Computed values

## wet-etch step in which H<sub>2</sub>SO<sub>4</sub> in water breaks the W-O bond of the WO<sub>3</sub> cluster model WO<sub>2</sub>(OH)-OWO<sub>2</sub>OH, explicit solvation by 3 extra waters, 1 molar etchant in preassociated form, bond from metal to entering group formed first
ωB97M-V/SMD//B3LYP-D4 results
remark: this method missed its lab check; the metal has fewer neighbors than in many solids, so may react far more easily than its film; the metal may hold too few waters; ωB97M-V's barriers on metals are below measured ones; forms with a further bridge, which can be much lower, were left out
Gibbs energy barrier at 25 °C (largest rise from the reactants or any minimum reached first): 36.4 kJ/mol
log10 of the Eyring rate per bond in s⁻¹ (25 °C, 1 mol/L of preassociated etchant): 6.4

## the aqueous cleavage of the Zr-O bond of Zr(OH)2F-OZr(OH)3 (a cluster model of ZrO2) by OH⁻, 3 further explicit waters, etchant at 1 mol/L, hydrolysis
ωB97M-V/SMD//B3LYP-D4 results
remark: this method missed its lab check; the metal has fewer neighbors than in many solids, so may react far more easily than its film; the metal may hold too few waters; ωB97M-V's barriers on metals are below measured ones; forms with a further bridge, which can be much lower, were left out
Gibbs energy barrier at 25 °C (largest rise from the reactants or any minimum reached first): 51.5 kJ/mol
log10 of the Eyring rate per bond in s⁻¹ (25 °C, 1 mol/L of etchant): 3.8

## wet-etch step in which HF, with H<sub>3</sub>O⁺ present, breaks the Si-Si bond of SiH<sub>2</sub>-Si on an edge of a ten-atom silicon cluster terminated by H (cluster model of the (100) Si face), in aqueous solution, with 3 extra waters treated explicitly, 1 mol L⁻¹ preassembled etchant, via an associative path other than the lowest path identified
PBE0-D3(BJ)/SMD//B3LYP-D4 results
remark: this method missed its lab check
Gibbs energy barrier at 25 °C (largest rise from the reactants or any minimum reached first): 138.4 kJ/mol

## Si–N bond-breaking reaction between NH<sub>3</sub> and Si(NH<sub>2</sub>)<sub>3</sub>-NH<sub>2</sub> (silicon nitride in the cluster approximation) under aqueous conditions, 3 additional explicit water molecules, 1 M etchant, associative mechanism
LC-ωPBE-D3(BJ)/SMD//B3LYP-D4 results
remark: this method missed its lab check; ωB97M-V's Si-N barriers are far below those from measured etch rates
Gibbs energy barrier at 25 °C (largest rise from the reactants or any minimum reached first): 63.3 kJ/mol
log10 of the Eyring rate per bond in s⁻¹ (25 °C, 1 mol/L of etchant): 1.7

## aqueous cleavage of the Si-O bond of Si(C(CH3)3)(CH3)2-OSiH3 (a cluster model of a silylated oxide or low-k film) by H3PO4, with 3 extra water molecules treated explicitly, 1 mol L⁻¹ etchant, direct pathway involving no adduct
LC-ωPBE-D3(BJ)/SMD//B3LYP-D4 results
remark: this method missed its lab check
Gibbs energy barrier at 25 °C (largest rise from the reactants or any minimum reached first): 131.5 kJ/mol
log10 of the Eyring rate per bond in s⁻¹ (25 °C, 1 mol/L of etchant): -10.2

## wet-etch step in which HF in water breaks the Ge-Si bond of the SiGe cluster model GeH<sub>2</sub>(SiH<sub>3</sub>)-SiH<sub>3</sub>, no additional explicit waters, 1 M etchant, direct pathway without adduct formation
DLPNO-CCSD(T)/CBS//B3LYP-D4 plus ωB97M-V/SMD solvation results
remark: this method missed its lab check; ωB97M-V's barriers for Ge and SiGe are far above those from measured etch rates
Gibbs energy barrier at 25 °C (largest rise from the reactants or any minimum reached first): 210.1 kJ/mol
log10 of the Eyring rate per bond in s⁻¹ (25 °C, 1 mol/L of etchant): -24.0

## the aqueous cleavage of the In-O bond of In(OH)F(H2O)-OIn(OH)2(H2O) (a cluster model of In2O3) by H3PO4, 3 further explicit waters, etchant at 1 mol/L, a path on which the metal first binds the new group
ωB97M-V/C-PCM//B3LYP-D4 results
remark: this method missed its lab check; the metal has fewer neighbors than in many solids, so may react far more easily than its film; the metal may hold too few waters; ωB97M-V's barriers on metals are below measured ones; forms with a further bridge, which can be much lower, were left out
Gibbs energy barrier at 25 °C (largest rise from the reactants or any minimum reached first): 49.6 kJ/mol
log10 of the Eyring rate per bond in s⁻¹ (25 °C, 1 mol/L of etchant): 4.1

## aqueous cleavage of the Si-Si bond of SiH(OSiH3)2-SiH3 (a cluster model of silicon's native oxide) by OH⁻ with N(CH3)4⁺, 3 extra explicit H2O, [preassociated etchant] = 1 M, associative mechanism
ωB97M-V/SMD//B3LYP-D4 results
remark: this method missed its lab check
Gibbs energy barrier at 25 °C (largest rise from the reactants or any minimum reached first): 28.9 kJ/mol
log10 of the Eyring rate per bond in s⁻¹ (25 °C, 1 mol/L of preassociated etchant): 7.7

## hydrolytic cleavage of the indium–arsenic bond of the InAs model compound In(OH)<sub>2</sub>(H<sub>2</sub>O)-AsH<sub>2</sub> by H<sub>3</sub>O⁺ in aqueous acid, 1 M etchant, +2 explicit H2O, hydrolytic cleavage
ωB97M-V/C-PCM//B3LYP-D4 results
remark: this method missed its lab check; the metal has fewer neighbors than in many solids, so may react far more easily than its film; the metal may hold too few waters; ωB97M-V's barriers on metals are below measured ones
Gibbs energy barrier at 25 °C (largest rise from the reactants or any minimum reached first): 124.3 kJ/mol
log10 of the Eyring rate per bond in s⁻¹ (25 °C, 1 mol/L of etchant): -9.0

## the aqueous cleavage of the Si-N bond of Si(NHSiH3)(OH)2-NHSiH3 (a cluster model of silicon nitride) by water (helped by NH3), 3 further explicit waters, etchant at 1 mol/L, associative path
ωB97M-V/SMD//B3LYP-D4 results
remark: this method missed its lab check; ωB97M-V's Si-N barriers are far below those from measured etch rates
Gibbs energy barrier at 25 °C (largest rise from the reactants or any minimum reached first): 68.5 kJ/mol
log10 of the Eyring rate per bond in s⁻¹ (25 °C, 1 mol/L of etchant): 0.8
log10 of the second-order Eyring rate constant per bond in L mol⁻¹ s⁻¹ (25 °C, dilute limit): 0.8

## cleavage of the Si–O bond in Si(OSiH<sub>3</sub>)(CH<sub>3</sub>)<sub>2</sub>-OSiH<sub>3</sub>, a molecular model of low-k organosilicate glass, by the H<sub>2</sub>F<sub>3</sub>⁻ ion in water, 3 additional explicit H₂O, etchant at 1 mol L⁻¹, alternative pathway (associative) rather than the lowest found
r²SCAN-D4/SMD//B3LYP-D4 results
remark: this method missed its lab check
Gibbs energy barrier at 25 °C (largest rise from the reactants or any minimum reached first): 72.0 kJ/mol

## aqueous reaction Si(NH<sub>2</sub>)<sub>2</sub>(OH)-NHSiH<sub>3</sub> + OH⁻ (Si–N scission, SiN_x cluster model), 4 additional explicit water molecules, 1 M etchant, associative mechanism
r²SCAN-D4/SMD//B3LYP-D4 results
remark: this method missed its lab check; ωB97M-V's Si-N barriers are far below those from measured etch rates
Gibbs energy barrier at 25 °C (largest rise from the reactants or any minimum reached first): 56.0 kJ/mol
log10 of the Eyring rate per bond in s⁻¹ (25 °C, 1 mol/L of etchant): 3.0

## aqueous cleavage of the Si-O bond of Si(CH<sub>3</sub>)<sub>2</sub>-O in the ring Si(CH<sub>3</sub>)<sub>2</sub>O(SiH<sub>2</sub>O) (a cluster model of a low-k organosilicate) by HF<sub>2</sub>⁻, 3 additional explicit water molecules, 1 M etchant, associative mechanism
ωB97M-V/C-PCM//B3LYP-D4 results
remark: this method missed its lab check
Gibbs energy barrier at 25 °C (largest rise from the reactants or any minimum reached first): 36.1 kJ/mol
log10 of the Eyring rate per bond in s⁻¹ (25 °C, 1 mol/L of etchant): 6.5

## aqueous reaction Si(OH)<sub>3</sub>-NH<sub>2</sub> + HF<sub>2</sub>⁻ (Si–N scission, SiN_x cluster model), 1 further explicit water, etchant at 1 M, a competing associative pathway, the lowest found being a different one
ωB97M-V/C-PCM//B3LYP-D4 results
remark: this method missed its lab check; with so few waters the barrier may be far off; ωB97M-V's Si-N barriers are far below those from measured etch rates
Gibbs energy barrier at 25 °C (largest rise from the reactants or any minimum reached first): 57.5 kJ/mol

## germanium Ge-Ge bond oxidation (aqueous, oxidizer H<sub>2</sub>O<sub>2</sub>, cluster model GeH<sub>2</sub>(GeH<sub>3</sub>)-GeH<sub>3</sub>), concerted oxidation with 3 additional explicit waters, etchant concentration 1 mol L⁻¹
DLPNO-CCSD(T)/CBS//B3LYP-D4 plus ωB97M-V/SMD solvation results
remark: this method missed its lab check; another saddle is lower in this method; ωB97M-V's barriers for Ge and SiGe are far above those from measured etch rates
Gibbs energy barrier at 25 °C (largest rise from the reactants or any minimum reached first): 188.0 kJ/mol
log10 of the Eyring rate per bond in s⁻¹ (25 °C, 1 mol/L of etchant): -20.1

## H<sub>3</sub>PO<sub>4</sub>-aided breaking of the Si-Si bond by H2O under aqueous conditions in silicon modeled as the cluster Si(SiH<sub>3</sub>)<sub>2</sub>F-SiH<sub>3</sub>, 3 additional explicit H₂O, etchant at 1 mol L⁻¹, alternative pathway (associative) rather than the lowest found
r²SCAN-D4/SMD//B3LYP-D4 results
remark: this method missed its lab check
Gibbs energy barrier at 25 °C (largest rise from the reactants or any minimum reached first): 116.2 kJ/mol

## aqueous-phase scission of the yttrium–oxygen bond in YCl<sub>2</sub>(H<sub>2</sub>O)-OY(OH)<sub>2</sub>(H<sub>2</sub>O) (a molecular model for Y<sub>2</sub>O<sub>3</sub>) by H<sub>2</sub>O<sub>2</sub> (whose oxygen–oxygen bond stays intact), 1 M etchant, 3 more waters treated explicitly, bond from the metal to the incoming group forms first
r²SCAN-D4/SMD//B3LYP-D4 results
remark: this method missed its lab check; the metal has fewer neighbors than in many solids, so may react far more easily than its film; the metal may hold too few waters; ωB97M-V's barriers on metals are below measured ones; forms with a further bridge, which can be much lower, were left out
Gibbs energy barrier at 25 °C (largest rise from the reactants or any minimum reached first): 33.9 kJ/mol
log10 of the Eyring rate per bond in s⁻¹ (25 °C, 1 mol/L of etchant): 6.9

## the aqueous oxidation of the Si-Si bond of SiF2-Si on an edge of a ten-atom cage cut from silicon and capped with H, as on a (100) face (a cluster model of silicon) by H2O2 with HF, 3 further explicit waters, etchant at 1 mol/L, its parts already together, multistep oxidation
ωB97M-V/C-PCM//B3LYP-D4 results
remark: this method missed its lab check
Gibbs energy barrier at 25 °C (largest rise from the reactants or any minimum reached first): 72.5 kJ/mol
log10 of the Eyring rate per bond in s⁻¹ (25 °C, 1 mol/L of preassociated etchant): 0.1

## the aqueous cleavage of the Si-F bond of Si(OH)3-F by water, 2 further explicit waters, in pure water, associative path
r²SCAN-D4/SMD//B3LYP-D4 results
remark: this method missed its lab check
Gibbs energy barrier at 25 °C (largest rise from the reactants or any minimum reached first): 66.4 kJ/mol
log10 of the Eyring rate per bond in s⁻¹ (25 °C, in pure water): 1.2

## Si-Si bond oxidation of SiH(OSiH<sub>3</sub>)<sub>2</sub>-SiH<sub>3</sub> (cluster model of silicon's native oxide) by H<sub>2</sub>O<sub>2</sub> with HF in aqueous solution, 3 more explicit waters, c(etchant) = 1 mol/L, etchant preassembled, oxidation in one step
LC-ωPBE-D3(BJ)/SMD//B3LYP-D4 results
remark: this method missed its lab check
Gibbs energy barrier at 25 °C (largest rise from the reactants or any minimum reached first): 126.9 kJ/mol
log10 of the Eyring rate per bond in s⁻¹ (25 °C, 1 mol/L of preassociated etchant): -9.4

## breaking of the Si-O bond in a cluster model of SiO<sub>2</sub>, SiF<sub>3</sub>-OSiH<sub>3</sub>, on reaction with F⁻ in the aqueous phase, +1 explicit H2O, [etchant] = 1 M, associative route
ωB97M-V/C-PCM//B3LYP-D4 results
remark: this method missed its lab check; with so few waters the barrier may be far off
Gibbs energy barrier at 25 °C (largest rise from the reactants or any minimum reached first, even off the path): 73.5 kJ/mol
log10 of the Eyring rate per bond in s⁻¹ (25 °C, 1 mol/L of etchant): -0.1

## hydrolysis of the Ge-Ge bond in Ge(GeH<sub>3</sub>)(OH)<sub>2</sub>-GeH<sub>3</sub> (a cluster model of germanium) in aqueous solution, extra explicit H2O: 6, medium: pure water, mechanism: direct with no adduct
ωB97M-V/C-PCM//B3LYP-D4 results
remark: this method missed its lab check; ωB97M-V's barriers for Ge and SiGe are far above those from measured etch rates
Gibbs energy barrier at 25 °C (largest rise from the reactants or any minimum reached first): 132.1 kJ/mol
log10 of the Eyring rate per bond in s⁻¹ (25 °C, in pure water): -10.4

## the aqueous cleavage of the Si-O bond of Si(OH)F2-OSi(OH)3 (a cluster model of SiO2) by HF with H3PO4, 3 further explicit waters, etchant at 1 mol/L, its parts already together, an alternative to the lowest path found, associative path
ωB97M-V/SMD//B3LYP-D4 results
remark: this method missed its lab check
Gibbs energy barrier at 25 °C (largest rise from the reactants or any minimum reached first): 39.7 kJ/mol

## cleavage of the Si–Si bond in the Si cluster model Si(SiH<sub>3</sub>)(OH)<sub>2</sub>-SiH<sub>3</sub> by HF in water, 4 additional explicit H₂O, etchant at 1 mol L⁻¹, alternative pathway (associative) rather than the lowest found
DLPNO-CCSD(T)/CBS//B3LYP-D4 plus ωB97M-V/SMD solvation results
remark: this method missed its lab check
Gibbs energy barrier at 25 °C (largest rise from the reactants or any minimum reached first): 84.1 kJ/mol

## F⁻-induced Ge-Si bond rupture with NH<sub>4</sub>⁺ present in the Ge(SiH<sub>3</sub>)<sub>3</sub>-SiH<sub>3</sub> cluster model of SiGe in aqueous media, adduct-free direct pathway, 1 M etchant as a preformed complex, 3 added explicit waters
ωB97M-V/C-PCM//B3LYP-D4 results
remark: this method missed its lab check; a lower path may exist; ωB97M-V's barriers for Ge and SiGe are far above those from measured etch rates
Gibbs energy barrier at 25 °C (largest rise from the reactants or any minimum reached first): 196.8 kJ/mol
log10 of the Eyring rate per bond in s⁻¹ (25 °C, 1 mol/L of preassociated etchant): -21.7

## breaking of the Hf-O bond in a cluster model of HfO<sub>2</sub>, HfF<sub>3</sub>-OHf(OH)<sub>3</sub>, by HF with H<sub>3</sub>O⁺ participation in the aqueous phase, explicit solvation by 3 extra waters, 1 molar etchant in preassociated form, bond from metal to entering group formed first
ωB97M-V/C-PCM//B3LYP-D4 results
remark: this method missed its lab check; the metal has fewer neighbors than in many solids, so may react far more easily than its film; the metal may hold too few waters; ωB97M-V's barriers on metals are below measured ones; forms with a further bridge, which can be much lower, were left out
Gibbs energy barrier at 25 °C (largest rise from the reactants or any minimum reached first): 35.8 kJ/mol
log10 of the Eyring rate per bond in s⁻¹ (25 °C, 1 mol/L of preassociated etchant): 6.5

## wet-chemical oxidation by aqueous ClO⁻ of the Si-Si bond of Si(OH)F-Si on a Si(100)-like edge of a 10-atom Si cage cluster passivated with H, microsolvated by 3 additional H2O, c(etchant) = 1 mol/L, oxidation in multiple steps
r²SCAN-D4/SMD//B3LYP-D4 results
remark: this method missed its lab check; rough, as its top isn't a saddle; only the oxidant's O transfer was searched, and its Cl transfer may be much faster
Gibbs energy barrier at 25 °C (largest rise from the reactants or any minimum reached first): 24.6 kJ/mol
log10 of the Eyring rate per bond in s⁻¹ (25 °C, 1 mol/L of etchant): 8.5

## Si-Ge bond oxidation in an aqueous medium with HO<sub>2</sub>⁻ as the oxidant (SiGe represented by a Si(GeH<sub>3</sub>)<sub>2</sub>F-GeH<sub>3</sub> cluster), microsolvated by 3 additional H2O, c(etchant) = 1 mol/L, oxidation in multiple steps
r²SCAN-D4/SMD//B3LYP-D4 results
remark: this method missed its lab check; another of the molecules may react from a side branch more easily; ωB97M-V's barriers for Ge and SiGe are far above those from measured etch rates
Gibbs energy barrier at 25 °C (largest rise from the reactants or any minimum reached first): 25.2 kJ/mol
log10 of the Eyring rate per bond in s⁻¹ (25 °C, 1 mol/L of etchant): 8.4

## the aqueous oxidation of the Ge-Ge bond of Ge(OGeH3)(GeH3)2-GeH3 (a cluster model of germanium under its native oxide) by peracetic acid, 3 further explicit waters, etchant at 1 mol/L, multistep oxidation
LC-ωPBE-D3(BJ)/SMD//B3LYP-D4 results
remark: this method missed its lab check; ωB97M-V's barriers for Ge and SiGe are far above those from measured etch rates
Gibbs energy barrier at 25 °C (largest rise from the reactants or any minimum reached first): 128.7 kJ/mol
log10 of the Eyring rate per bond in s⁻¹ (25 °C, 1 mol/L of etchant): -9.8

## wet-etch step in which HF in water breaks the Si-O bond of the SiGe cluster model SiH(GeH<sub>3</sub>)<sub>2</sub>-OH, 3 additional explicit water molecules, 1 M etchant, associative mechanism
ωB97M-V/SMD//B3LYP-D4 results
remark: this method missed its lab check
Gibbs energy barrier at 25 °C (largest rise from the reactants or any minimum reached first): 57.5 kJ/mol
log10 of the Eyring rate per bond in s⁻¹ (25 °C, 1 mol/L of etchant): 2.7
log10 of the second-order Eyring rate constant per bond in L mol⁻¹ s⁻¹ (25 °C, dilute limit): 2.7

## the aqueous cleavage of the Si-C bond of Si(OH)2F-CH2SiH3 (a cluster model of SiC or SiCO) by NH2O⁻, 3 further explicit waters, etchant at 1 mol/L, a second alternative to the lowest path found, direct path with no adduct
ωB97M-V/C-PCM//B3LYP-D4 results
remark: this method missed its lab check
Gibbs energy barrier at 25 °C (largest rise from the reactants or any minimum reached first): 149.6 kJ/mol

## splitting of the Ge-Ge bond by aqueous F⁻ in the GeH<sub>2</sub>(GeH<sub>3</sub>)-GeH<sub>3</sub> cluster representing germanium, with 2 extra water molecules treated explicitly, 1 mol L⁻¹ etchant, direct pathway involving no adduct
PBE0-D3(BJ)/SMD//B3LYP-D4 results
remark: this method missed its lab check; ωB97M-V's barriers for Ge and SiGe are far above those from measured etch rates
Gibbs energy barrier at 25 °C (largest rise from the reactants or any minimum reached first): 146.1 kJ/mol
log10 of the Eyring rate per bond in s⁻¹ (25 °C, 1 mol/L of etchant): -12.8